DFT results

gas-phase reaction HfCl3(dmp) → HfCl3 + dmp, dmp: 3-dimethylaminopropyl by a collision-limit estimate on PBE0-D3(BJ) (remark: not checked against measurements) → upper bound on log10(k∞/s⁻¹) at 200 °C -21.0, upper bound on log10(k∞/s⁻¹) at 300 °C -13.8, upper bound on log10(k∞/s⁻¹) at 400 °C -8.7
gas-phase reaction CoCp(CO)(SMe2) → CoCp(CO) + Me2S by a collision-limit estimate on ωB97M-V//PBE0-D3(BJ) (remark: not checked against measurements; unsure, as CCSD(T) disagrees; a ground state's spin is unsure; at the collision or kT/h limit) → upper bound on log10(k∞/s⁻¹) at 200 °C 13.0, upper bound on log10(k∞/s⁻¹) at 300 °C 13.1, upper bound on log10(k∞/s⁻¹) at 400 °C 13.1
gas-phase reaction LaH3 → LaH2 + H by a collision-limit estimate on ωB97M(2)//PBE0-D3(BJ) (remark: not checked against measurements) → upper bound on log10(k∞/s⁻¹) at 200 °C -15.2, upper bound on log10(k∞/s⁻¹) at 300 °C -9.7, upper bound on log10(k∞/s⁻¹) at 400 °C -5.9
gas-phase reaction W(C2Me2)(CO)5 → W(CO)5 + butyne, C2Me2: 2-butyne, butyne: 2-butyne by a collision-limit estimate on r²SCAN-D4//PBE0-D3(BJ) (remark: not checked against measurements) → upper bound on log10(k∞/s⁻¹) at 200 °C 3.9, upper bound on log10(k∞/s⁻¹) at 300 °C 6.3, upper bound on log10(k∞/s⁻¹) at 400 °C 8.0
gas-phase reaction SbI → Sb + I by a collision-limit estimate on r²SCAN-D4//PBE0-D3(BJ) (remark: not checked against measurements) → upper bound on log10(k∞/s⁻¹) at 200 °C -8.8, upper bound on log10(k∞/s⁻¹) at 300 °C -4.8, upper bound on log10(k∞/s⁻¹) at 400 °C -2.0
gas-phase reaction GaH3(NHMe2) → GaH3 + HNMe2 by a collision-limit estimate on r²SCAN-D4//PBE0-D3(BJ) (remark: not checked against measurements) → upper bound on log10(k∞/s⁻¹) at 200 °C 5.3, upper bound on log10(k∞/s⁻¹) at 300 °C 7.4, upper bound on log10(k∞/s⁻¹) at 400 °C 8.8
gas-phase reaction YH3 → YH2 + H by a collision-limit estimate on ωB97M-V//PBE0-D3(BJ) (remark: not checked against measurements) → upper bound on log10(k∞/s⁻¹) at 200 °C -17.6, upper bound on log10(k∞/s⁻¹) at 300 °C -11.7, upper bound on log10(k∞/s⁻¹) at 400 °C -7.6
the gas-phase reaction Ni(OAc)2 → Ni(OAc) + OAc by a collision-limit estimate on ωB97M(2)//PBE0-D3(BJ) (remark: not checked against measurements; a ground state's spin is unsure) → upper bound on log10(k∞/s⁻¹) at 200 °C -23.4, upper bound on log10(k∞/s⁻¹) at 300 °C -15.9, upper bound on log10(k∞/s⁻¹) at 400 °C -10.6
the gas-phase reaction SnMe2Cl2 → SnMeCl2 + Me by a collision-limit estimate on r²SCAN-D4//PBE0-D3(BJ) (remark: not checked against measurements) → upper bound on log10(k∞/s⁻¹) at 200 °C -9.7, upper bound on log10(k∞/s⁻¹) at 300 °C -4.7, upper bound on log10(k∞/s⁻¹) at 400 °C -1.3
gas-phase reaction SiI3 → SiI2 + I by a collision-limit estimate on CCSD(T)//PBE0-D3(BJ) (remark: not checked against measurements) → upper bound on log10(k∞/s⁻¹) at 200 °C 0.4, upper bound on log10(k∞/s⁻¹) at 300 °C 3.2, upper bound on log10(k∞/s⁻¹) at 400 °C 5.2
gas-phase reaction MoCl5(AsH3) → MoCl5 + AsH3 by a collision-limit estimate on PBE0-D3(BJ) (remark: not checked against measurements) → upper bound on log10(k∞/s⁻¹) at 200 °C 11.1, upper bound on log10(k∞/s⁻¹) at 300 °C 12.1, upper bound on log10(k∞/s⁻¹) at 400 °C 12.7
gas-phase reaction Al(NMe2)(OH)2 → Al(OH)2 + NMe2 by a collision-limit estimate on ωB97M(2)//PBE0-D3(BJ) (remark: not checked against measurements) → upper bound on log10(k∞/s⁻¹) at 200 °C -23.6, upper bound on log10(k∞/s⁻¹) at 300 °C -16.1, upper bound on log10(k∞/s⁻¹) at 400 °C -10.9
the gas-phase reaction GaBr3(NH3) → GaBr3 + NH3 by a collision-limit estimate on r²SCAN-D4//PBE0-D3(BJ) (remark: not checked against measurements) → upper bound on log10(k∞/s⁻¹) at 200 °C 3.9, upper bound on log10(k∞/s⁻¹) at 300 °C 6.2, upper bound on log10(k∞/s⁻¹) at 400 °C 7.8
the gas-phase reaction NbF5(NH3) → NbF5 + NH3 by a collision-limit estimate on ωB97M-V//PBE0-D3(BJ) (remark: not checked against measurements) → upper bound on log10(k∞/s⁻¹) at 200 °C 4.7, upper bound on log10(k∞/s⁻¹) at 300 °C 6.9, upper bound on log10(k∞/s⁻¹) at 400 °C 8.5
gas-phase reaction ZnMePh → ZnMe + Ph by a collision-limit estimate on r²SCAN-D4//PBE0-D3(BJ) (remark: not checked against measurements) → upper bound on log10(k∞/s⁻¹) at 200 °C -16.7, upper bound on log10(k∞/s⁻¹) at 300 °C -10.5, upper bound on log10(k∞/s⁻¹) at 400 °C -6.1
gas-phase reaction MgCpPh → MgCp + Ph by a collision-limit estimate on ωB97M(2)//PBE0-D3(BJ) (remark: not checked against measurements) → upper bound on log10(k∞/s⁻¹) at 200 °C -16.2, upper bound on log10(k∞/s⁻¹) at 300 °C -10.3, upper bound on log10(k∞/s⁻¹) at 400 °C -6.1
the gas-phase reaction GaBr3(PMe3) → GaBr3 + PMe3 by a collision-limit estimate on r²SCAN-D4//PBE0-D3(BJ) (remark: not checked against measurements) → upper bound on log10(k∞/s⁻¹) at 200 °C 1.9, upper bound on log10(k∞/s⁻¹) at 300 °C 4.9, upper bound on log10(k∞/s⁻¹) at 400 °C 6.9
the gas-phase reaction Rh(Me-amd)(C2H4)2 → Rh(Me-amd)(C2H4) + C2H4, Me-amd: N,N'-dimethylacetamidinato by a collision-limit estimate on CCSD(T)//PBE0-D3(BJ) (remark: not checked against measurements) → upper bound on log10(k∞/s⁻¹) at 200 °C 0.1, upper bound on log10(k∞/s⁻¹) at 300 °C 3.3, upper bound on log10(k∞/s⁻¹) at 400 °C 5.5
gas-phase reaction Rh(MeCp)(cod) → Rh(MeCp) + cod, cod: 1,5-cyclooctadiene by a collision-limit estimate on ωB97M-V//PBE0-D3(BJ) (remark: not checked against measurements; unsure, as CCSD(T) disagrees) → upper bound on log10(k∞/s⁻¹) at 200 °C -15.9, upper bound on log10(k∞/s⁻¹) at 300 °C -9.4, upper bound on log10(k∞/s⁻¹) at 400 °C -4.8
gas-phase reaction GeCl2(NHMe2) → GeCl2 + HNMe2 by a collision-limit estimate on CCSD(T)//PBE0-D3(BJ) (remark: not checked against measurements) → upper bound on log10(k∞/s⁻¹) at 200 °C 6.0, upper bound on log10(k∞/s⁻¹) at 300 °C 8.2, upper bound on log10(k∞/s⁻¹) at 400 °C 9.7
gas-phase reaction Ni(CO)3(PMe3) → Ni(CO)3 + PMe3 by a collision-limit estimate on r²SCAN-D4//PBE0-D3(BJ) (remark: not checked against measurements) → upper bound on log10(k∞/s⁻¹) at 200 °C 1.1, upper bound on log10(k∞/s⁻¹) at 300 °C 4.2, upper bound on log10(k∞/s⁻¹) at 400 °C 6.3
the gas-phase reaction InMe2(SiMe3) → InMe2 + SiMe3 by a collision-limit estimate on CCSD(T)//PBE0-D3(BJ) (remark: not checked against measurements) → upper bound on log10(k∞/s⁻¹) at 200 °C -10.3, upper bound on log10(k∞/s⁻¹) at 300 °C -5.3, upper bound on log10(k∞/s⁻¹) at 400 °C -1.8
gas-phase reaction SiCl2(NH3) → SiCl2 + NH3 by a collision-limit estimate on CCSD(T)//PBE0-D3(BJ) (remark: not checked against measurements) → upper bound on log10(k∞/s⁻¹) at 200 °C 8.1, upper bound on log10(k∞/s⁻¹) at 300 °C 9.6, upper bound on log10(k∞/s⁻¹) at 400 °C 10.7
the gas-phase reaction GeMe3(hmds) → GeMe3 + hmds, hmds: bis(trimethylsilyl)amido by a collision-limit estimate on ωB97M-V//PBE0-D3(BJ) (remark: not checked against measurements) → upper bound on log10(k∞/s⁻¹) at 200 °C -20.6, upper bound on log10(k∞/s⁻¹) at 300 °C -13.3, upper bound on log10(k∞/s⁻¹) at 400 °C -8.2
gas-phase reaction Ga(SiH3)Cl2 → Ga(SiH3)Cl + Cl by a collision-limit estimate on CCSD(T)//PBE0-D3(BJ) (remark: not checked against measurements) → upper bound on log10(k∞/s⁻¹) at 200 °C -29.2, upper bound on log10(k∞/s⁻¹) at 300 °C -21.2, upper bound on log10(k∞/s⁻¹) at 400 °C -15.6
the gas-phase reaction CuCp(PH3) → CuCp + PH3 by a collision-limit estimate on PBE0-D3(BJ) (remark: not checked against measurements) → upper bound on log10(k∞/s⁻¹) at 200 °C -1.9, upper bound on log10(k∞/s⁻¹) at 300 °C 1.5, upper bound on log10(k∞/s⁻¹) at 400 °C 4.0
gas-phase reaction Ti(MeCp)F3 → Ti(MeCp)F2 + F by a collision-limit estimate on CCSD(T)//PBE0-D3(BJ) (remark: not checked against measurements) → upper bound on log10(k∞/s⁻¹) at 200 °C -39.8, upper bound on log10(k∞/s⁻¹) at 300 °C -29.8, upper bound on log10(k∞/s⁻¹) at 400 °C -22.8
the gas-phase reaction Ru(dmbd)(CO)3 → Ru(CO)3 + dmbd, dmbd: 2,3-dimethylbutadiene by a collision-limit estimate on r²SCAN-D4//PBE0-D3(BJ) (remark: not checked against measurements) → upper bound on log10(k∞/s⁻¹) at 200 °C -10.1, upper bound on log10(k∞/s⁻¹) at 300 °C -4.8, upper bound on log10(k∞/s⁻¹) at 400 °C -1.0
gas-phase reaction [Au(triaz)]2 → 2 Au(triaz), triaz: 1,3-diisopropyltriazenido by a collision-limit estimate on ωB97M(2)//PBE0-D3(BJ) (remark: not checked against measurements) → upper bound on log10(k∞/s⁻¹) at 200 °C -30.4, upper bound on log10(k∞/s⁻¹) at 300 °C -21.3, upper bound on log10(k∞/s⁻¹) at 400 °C -15.0
gas-phase reaction [GaEt]2 → 2 GaEt by a collision-limit estimate on PBE0-D3(BJ) (remark: not checked against measurements; at the collision or kT/h limit) → upper bound on log10(k∞/s⁻¹) at 400 °C 13.1
gas-phase reaction Ag(guan) → Ag + guan, guan: N,N'-diisopropyl-2-dimethylamidoguanidinato by a collision-limit estimate on CCSD(T)//PBE0-D3(BJ) (remark: not checked against measurements; the program warned about an electronic state) → upper bound on log10(k∞/s⁻¹) at 200 °C -7.5, upper bound on log10(k∞/s⁻¹) at 300 °C -3.3, upper bound on log10(k∞/s⁻¹) at 400 °C -0.3
gas-phase reaction PdCl2(tmeda) → PdCl2 + tmeda, tmeda: tetramethylethylenediamine by a collision-limit estimate on ωB97M-V//PBE0-D3(BJ) (remark: not checked against measurements; unsure, as CCSD(T) disagrees; spin-orbit coupling is treated only roughly) → upper bound on log10(k∞/s⁻¹) at 200 °C -14.8, upper bound on log10(k∞/s⁻¹) at 300 °C -8.7, upper bound on log10(k∞/s⁻¹) at 400 °C -4.5